We ran RPBE//rev-vdW-DF2 on splitting of CH₃C(CH)N* into co-products CH₃CN* and CH* on the (110) face of molybdenum and found that its forward activation barrier from the adsorbed reactant is 0.69 eV.

We ran rev-vdW-DF2 on Nb_2 cluster supported on a MoS₂ monolayer (lowest-energy isomer identified, without surface reaction) (remark: the same calculation in r2SCAN+rVV10 missed its lab check) and found that its energy gain per atom on clustering of isolated adatoms (positive if clustering is favourable) is 1.24 eV, its energy to remove one atom from the cluster as an isolated adatom is 2.49 eV and its formation energy per atom relative to the bulk metal is 3.15 eV.